[DFT-r2SCAN] ZrMnZnCu3 (R3m): magnetic moment = 0.64 Bohr magnetons per atom
[HISS] monoclinic Ag4SiSe4 (Cm), (0 1 0) slab, 8.8 Å film: calculated bandgap = 1.12 eV
[DFT-r2SCAN] monoclinic Ag3SbTe4 (C2/m), Va_Te⁰ (next to 5 Ag and 1 Sb), 24-atom cell: DOS within ~0.4 eV of EF = 0.416 states/eV per atom
[rVV10] TiSn3SSe7 (Pm), As substituting for Se (site 3 of 7), 1 in 14 (remark: doubtful: it relaxed to a cell whose proportions differ from the given one's by over 8%): DOS within ~0.4 eV of EF = 0.439 states/eV per atom
[DFT-PBEsol] Ti3Mo2Zn, (101)-oriented film, about 9 Å thick ({310} on the underlying cubic axes), with Nb for the outermost Ti: WF = 3.68 eV
[DFT-r2SCAN] HfPt2S3Se3, As_S (site 2 of 3) in a sheet, 1 in 9: a-axis lattice constant = 3.646 Å, lattice parameter b = 18.21 Å, z_max − z_min of the atomic positions = 3.406 Å, average of the 3 shortest interatomic distances from the doping site = 2.504 Å, change in the in-plane area per atom = -0.686 %
[r2SCAN+SOC] CuBi, Ge substituting for Bi (11-fold site) in a sheet, 1 in 16: DOS within ~0.4 eV of EF = 0.293 states/eV per atom
[DFT-r2SCAN] orthorhombic Au6InSn3 (Cmc21), Va_Sn⁰ (5-fold site), 40-atom cell, from the pure elements: E_form = 0.76 eV
[SOGGA] A15 Ti3Pt, Fe_Ti, 1 in 24 (remark: doubtful: it includes the strain energy of another functional's geometry): substitution energy = 0.07 eV
[DFT (LDA)] tetragonal V3W (P4/mmm): DOS within ~0.4 eV of EF = 1.339 states/eV per atom
[PBEsol+U] VAlF5 (Immm), (001) surface, 11.3 Å film (remark: doubtful: it includes the strain energy of another functional's geometry): γ_surf = 1.03 J m-2
[vdW-DF3-opt1] monoclinic SrPbZr3O8 (Cm): enthalpy of mixing ΔH_mix from the C2/m end members Sr2Zr3O8 and Pb2Zr3O8 = -0.836 meV atom⁻¹
[DFT-HSE06] tetragonal Nb4O5 (P42/nmc), Ti_Nb, 1 in 16: DOS within ~0.4 eV of EF = 0.160 states/eV per atom
[HSE12] trigonal Ba2Pt4InSn (P-3m1), (10-10) slab, 4.0 Å film: calculated bandgap = 0.00 eV
[PET-OMAD-S (machine-learned potential)] rhombohedral Hf3NbAl8 (R3m), Va_Hf⁰ (next to 12 Al and 4 Hf), 48-atom cell, from the pure elements: E_form = 3.01 eV
[BEEF-vdW] rhombohedral Zr2VSe6 (R-3), two-dimensional structure, 2 layers: magnetic moment = 0.12 Bohr magnetons per atom
[Stillinger-Weber (force field)] orthorhombic Cd2Zn3S3Se2 (Imm2), (1 0 0) slab, 7.9 Å film: γ_surf = 0.97 J m-2
[SCAN0] monoclinic Cd4ZnS4Te (C2): calculated bandgap = 2.08 eV
[DFT-r2SCAN] orthorhombic Pb2SeTe (Imma), Sb_Te (site 2 of 2), 25% Sb: a-axis lattice constant = 8.957 Å, lattice parameter b = 12.65 Å, average of the 6 shortest interatomic distances from the doping site = 3.117 Å, volume change per atom = -1.718 %
[r2SCAN+rVV10] tetragonal WAs (I41md), (1 1 0) slab, 7.1 Å film: WF = 4.58 eV
[DFT-HSE06] tetragonal KCdAs (P4/nmm), (1 0 0) slab, 9.0 Å film: calculated bandgap = 0.83 eV
[PBEsol+D3(BJ)] monoclinic CdHg2S3 (Cc), (0 1 0) slab, 12.4 Å film: EA = 4.95 eV
[WC] tetragonal CrBO4 (I-4) (remark: doubtful: it includes the strain energy of another functional's geometry): enthalpy of formation = -1.96 eV per atom
[r2SCAN+rVV10] tetragonal Pd2Ni2GeSi (P4mm), Au_Ni, 1 in 8: substitution energy = 1.83 eV
[r2SCAN+D3(BJ)] TaSn2S3Te2Se (Cm): density ρ = 5.913 g/cm^3, avg. NN distance rNN = 2.610 Å, a-axis lattice constant = 14.27 Å, lattice parameter b = 3.675 Å, lattice parameter c = 9.428 Å, angle between the a and c axes of the conventional cell = 105.4 degrees
[BEEF-vdW] hexagonal Zr3O (P6322), Mo_Zr, 1 in 18 (remark: doubtful: it includes the strain energy of another functional's geometry): substitution energy = 1.55 eV
[DFT-PBEsol] La2InGa (Fm-3m): minimum optical phonon frequency ω_min at the Γ point (imaginary modes negative) = 107.1 cm-1
[HISS] MoVS4, As substituting for S (next to 2 Mo and 1 V) in a sheet, 1 in 24: DOS within ~0.4 eV of EF = 0.209 states/eV per atom
[DFT-PBEsol] trigonal Mg6ZnAl (P3m1), Mg_Zn⁰, 72-atom cell: DOS within ~0.4 eV of EF = 0.403 states/eV per atom
[DFT-r2SCAN] monoclinic AgTl3Te2 (P21/c), (1 0 0) slab, 9.9 Å film (remark: doubtful: it includes the strain energy of another functional's geometry): γ_surf = 0.28 J m-2
[DFT-r2SCAN] hexagonal Zr6CoSn2 (P-62m), Na_Zr (13-fold site), 1 in 18: substitution energy = 1.86 eV
[DFT-PBEsol] InSiS3, two-dimensional structure: EA = 4.33 eV